1. Cu2InAlO4 in P-3m1, -1% uniaxial strain along [0001]: MACE-MPA-0 (machine-learned potential) energy relative to the unstrained cell 1.241 meV/atom, uniaxial stress, positive in tension -3.250 GPa
2. orthorhombic ZnPdEu in Pnma: PBE+U volume 22.2 Å³ per atom